Calculations on the (010) surface plane of AlSb (space group Cm) (film thickness 4.8 Å) with r2SCAN (remark: doubtful) yield a D(E) averaged from about 0.2 eV below to about 0.2 eV above EF of 0.323 states/eV per atom.